Calculated properties

When Ru(i) in wurtzite aluminium nitride (at the lowest point of the migration energy curve) is calculated with DFT-HSE06 (remark: a rival form or path lies close; not checked against measurements), the relaxation volume ΔV_rel of the +2 charge state, Fermi energy at the valence band edge is 10.9 Å^3 and the charge-state +2 relaxation volume, Fermi level pinned to the conduction band edge is 24.9 Å^3. When MoCl5 adsorbed on a full inhibitor layer of 3-hexyne (bound by hexyne + H* → C6H11*; 2.7 per nm²) on amorphous TiO2 with 4.1 OH/nm² (A = 1.46 nm², P = 10 Pa) is calculated with transition-state theory on r²SCAN+rVV10 (remark: not checked against measurements; one patch of a glass that a learned potential made; with estimated vibrations), the log10 θeq of the intact molecule at 400 °C, neglecting reactions is -7.7. We ran LAK on r²SCAN geometries on an O atom (bonded to 1 In and 2 Ga; 3.58 Å from the defect) at an O vacancy holding two H (charge 0; as two H on metals; the missing O was bonded to 2 In and 2 Zn; nearest metals Zn at 1.8 Å, Zn at 2.0 Å, In at 2.2 Å, Ga at 3.4 Å and Ga at 3.5 Å) in amorphous InGaZnO4 (cooled at 270 K/ps) (remark: such values missed their lab check; a learned potential made the glass; includes a lasting rearrangement of the glass) and found that its ¹⁷O NMR quadrupolar coupling parameter C_Q is 3.96 MHz. When an In atom (bonded to 5 O at 2.05 to 2.25 Å) in amorphous InZnO_x (In/Zn = 1/1) (quenched sample no. 2, free of defects) is calculated with DFT-r2SCAN (remark: such values missed their lab check, which had only other elements; a learned potential made the glass), the QCC C_Q for In-115 is 81 MHz and the EFG asymmetry parameter η is 0.50. When the gas-phase dissociation C2F5CH=CH2⁻ (much stretched) → C2F5⁻ + C2H3 (parent molecule: 3,3,4,4,4-pentafluoro-1-butene) is calculated with ωB97M-V//ωB97X-D3(BJ) (remark: not checked against measurements; the ion is at best metastable; a dipole-bound anion wouldn't show in this basis), the dissociation energy D_0 is 2.45 eV. When a C atom (bonded to 3 H and Al) of intact adsorbed AlMe on α-cristobalite SiO2(101) with 4.9 single silanols per nm² (coverage 0.61 per nm²) is calculated with PBEsol ΔSCF on r²SCAN+rVV10 geometries (remark: not checked against measurements), the core-level C 1s binding-energy shift (relative to C bonded to 3 H and Al in gaseous AlMe) is -1.01 eV. We ran TASK on r²SCAN geometries on Si3Ge (P-4m2) doped with 1.9×10²⁰ cm⁻³ phosphorus (1.56% of the Ge sites) (neutral dopants arranged periodically in an ordered alloy, fixed undoped r2SCAN cell, without spin-orbit interaction) (remark: not checked against measurements) and found that its band velocity renormalization v/v_undoped at the Fermi surface (corrected for Brillouin-zone folding) is 0.99, its band-unfolding weight on the Fermi surface is 96 %, its contribution of phosphorus orbitals to the band on the Fermi surface (FS) is 1.8 % and its band weight on replaced host atom (undoped, at FS) is 0.6 %. We ran PBEsol at r²SCAN's lattice on N on O's site next to N on O's site in HfZrO4 (space group Pc) (polar orthorhombic phase, Hf and Zr in alternate (001) planes, charge +4, at a 4-fold site of O, C1 symmetry, local vibrational mode: the only one, mainly a stretch of N-N) (remark: its lab check passed, but had no case like this) and found that its harmonic frequency is 2114 cm-1. We ran ωB97X-D3(BJ) on gaseous ZnBrI⁻ (doublet, anion of: bromoiodozinc) and found that its zero-point energy EZP is 0.028 eV. When a vacancy on the Ga sublattice of zinc blende gallium monophosphide (charge state -3, free-carrier scattering neglected, defect concentration 1 × 10²⁰ cm⁻³) is calculated with HSE06 (partly with r²SCAN force constants) + T-matrix and Boltzmann transport (remark: the same calculation in r2SCAN missed its lab check on dopants that give free carriers; the defect's scattering is probably a little low; the change in the bonds probably reaches beyond the atoms calculated; from a small supercell, whose images affect the defect strongly; a lower structure may have been missed; this charge state may not be the stable one), the defect contribution to the mean phonon scattering rate at 0.5 THz is 0.056 ns⁻¹, the defect contribution to the mean phonon scattering rate at 1 THz is 0.96 ns⁻¹, the defect contribution to the mean phonon scattering rate at 1.5 THz is 5.8 ns⁻¹, the defect contribution to the mean phonon scattering rate at 2 THz is 24 ns⁻¹ and the defect contribution to the mean phonon scattering rate at 3 THz is 75 ns⁻¹. We ran harmonic transition-state theory on rev-vdW-DF2 on TiNI2(ads) → TiNI(ads) + I(ads) on TiN(100) with mixed N/Ti termination (remark: this method missed its lab check on barriers; the saddle has no imaginary mode on a rigid slab) and found that its log10 k_fwd (s⁻¹) at 200 °C is -1.4, its log10 k_fwd (s⁻¹) at 300 °C is 1.0, its log10 k_fwd (s⁻¹) at 400 °C is 2.7 and its log10 kb (s⁻¹ per site, unit coverages) at 300 °C is 9.4. When electron-induced heterolytic cleavage of gas-phase MnBr into the Mn cation and the Br anion is calculated with ωB97M-V//ωB97X-D3(BJ) (remark: not checked against measurements), the thermochemical threshold at 0 K is 7.00 eV.